Compound	Space group	Method	Bulk modulus K [GPa]
Ba7CaCd2	P1	MACE-MPA-0 (machine-learned potential)	12
Ti3Ta2NbW3Al3	Imm2	PBEsol	188